Within MACE-MPA-0 (machine-learned potential), HoOH (space group #216) is found to have a volume of 11.7 Å3/atom.
Within r2SCAN+rVV10, Ta4ReWMn2 (space group Pmm2) is found to have a volume of 15.3 Å3/atom.
Within DFT (PBEsol), CrRu2ZnGa (space group P4/mmm) (1 + 1 superlattice) is found to have a volume of 13.1 Å3/atom.
Within PET-OMat-S (machine-learned potential), full-Heusler CrCo2In is found to have a volume of 13.2 Å3/atom.
PNBrCl (space group #8) (1 + 1 superlattice) was studied in rev-vdW-DF2, where its volume equals 25.1 Å3/atom.
Within PET-MAD-S 1.6 (machine-learned potential), NaSrHgBi (space group #216) is found to have a volume of 31.3 Å3/atom.
Within DFT (PBEsol), LaAlSe2 (space group #6) is found to have a volume of 23.8 Å3/atom.
Ta3Pt (space group Pm-3n) was studied in PET-MAD-S 1.6 (machine-learned potential), where its volume equals 17.1 Å3/atom.
Within DFT (PBEsol), ordered CuIn0.5Al0.5STe (space group #1) is found to have a volume of 23.3 Å3/atom.
PtRhIn4 (space group #123) (1 + 1 superlattice) was studied in MACE-MPA-0 (machine-learned potential), where its volume equals 22.3 Å3/atom.
Ti3Ge (space group #223) was studied in PET-MAD-S 1.6 (machine-learned potential), where its volume equals 15.8 Å3/atom.
BaPbTi2O6 (space group #99) (1 + 1 superlattice) was studied in MS2 (remark: doubtful), where its volume equals 12.4 Å3/atom.